Computed values

[r2SCAN meta-GGA] Mn8 Si1 (I4/mmm): C33 = 357.2 GPa, C44 = 194.0 GPa, Poisson's ratio (Voigt–Reuss–Hill average) = 0.342, longitudinal sound speed in the polycrystalline material = 7.208 km s⁻¹, isotropic aggregate V_S = 3.533 km s⁻¹, Θ_D (elastic) = 538.3 K
[DFT (PBEsol)] Be1 Cd4 Se5 (I-4): C33 = 74.49 GPa, C44 = 27.48 GPa, Poisson's ratio (Voigt–Reuss–Hill average) = 0.343, longitudinal sound speed in the polycrystalline material = 3.860 km s⁻¹, isotropic aggregate V_S = 1.885 km s⁻¹, Θ_D (elastic) = 214.4 K
[DFT (PBEsol)] In3 La1 Sc2 (P4/mmm): C33 = 90.73 GPa, C44 = 56.35 GPa, Poisson's ratio (Voigt–Reuss–Hill average) = 0.316
[DFT (PBEsol)] Mo2 Nb3 W2 (R-3m): C33 = 362.6 GPa, C44 = 123.0 GPa, Poisson's ratio (Voigt–Reuss–Hill average) = 0.319, longitudinal sound speed in the polycrystalline material = 5.642 km s⁻¹, isotropic aggregate V_S = 2.910 km s⁻¹, Θ_D (elastic) = 383.3 K
[HSE06 hybrid DFT] theta-TaN (P-6m2): C33 = 913.3 GPa, C44 = 264.0 GPa, Poisson's ratio (Voigt–Reuss–Hill average) = 0.203, longitudinal sound speed in the polycrystalline material = 6.994 km s⁻¹, isotropic aggregate V_S = 4.269 km s⁻¹, Θ_D (elastic) = 637.6 K
[DFT (PBEsol)] Ir5 Nb4 V1 (P4/mmm): C33 = 452.6 GPa, C44 = 150.7 GPa, Poisson's ratio (Voigt–Reuss–Hill average) = 0.315, longitudinal sound speed in the polycrystalline material = 5.412 km s⁻¹, isotropic aggregate V_S = 2.814 km s⁻¹, Θ_D (elastic) = 379.1 K
[DFT (PBEsol)] La1 Mg5 Y2 (I4/mmm): C33 = 58.17 GPa, C44 = 39.68 GPa, Poisson's ratio (Voigt–Reuss–Hill average) = 0.249, longitudinal sound speed in the polycrystalline material = 4.617 km s⁻¹, isotropic aggregate V_S = 2.670 km s⁻¹, Θ_D (elastic) = 296.9 K
[DFT (PBEsol)] Al1 Ir1 Ta1 (P-62m): C33 = 381.9 GPa, C44 = 108.5 GPa, Poisson's ratio (Voigt–Reuss–Hill average) = 0.305, longitudinal sound speed in the polycrystalline material = 5.107 km s⁻¹, isotropic aggregate V_S = 2.707 km s⁻¹, Θ_D (elastic) = 362.5 K
[DFT (PBEsol)] RbNbCl6 (R-3): C33 = 28.01 GPa, C44 = 6.93 GPa, Poisson's ratio (Voigt–Reuss–Hill average) = 0.279, longitudinal sound speed in the polycrystalline material = 2.538 km s⁻¹, isotropic aggregate V_S = 1.406 km s⁻¹, Θ_D (elastic) = 155.4 K
[r2SCAN meta-GGA] Ca1 Ga4 Ti2 (I4/mmm): C33 = 107.7 GPa, C44 = 57.90 GPa, Poisson's ratio (Voigt–Reuss–Hill average) = 0.256, longitudinal sound speed in the polycrystalline material = 5.328 km s⁻¹, isotropic aggregate V_S = 3.050 km s⁻¹, Θ_D (elastic) = 386.9 K
[DFT (PBEsol)] Fe1 V2 (P-3m1): C33 = 347.3 GPa, C44 = 134.2 GPa, Poisson's ratio (Voigt–Reuss–Hill average) = 0.313, longitudinal sound speed in the polycrystalline material = 7.143 km s⁻¹, isotropic aggregate V_S = 3.727 km s⁻¹, Θ_D (elastic) = 546.9 K
[DFT (PBEsol)] HfCo2B2 (I4/mmm): C33 = 439.1 GPa, C44 = 204.1 GPa, Poisson's ratio (Voigt–Reuss–Hill average) = 0.226, longitudinal sound speed in the polycrystalline material = 6.887 km s⁻¹, isotropic aggregate V_S = 4.096 km s⁻¹, Θ_D (elastic) = 629.0 K